DFT results

Q: What does PET-OMat-S (machine-learned potential) give for V₆PN₂ (space group P3̄1c, No. 163)?
A: The formation enthalpy is -0.7 eV/atom.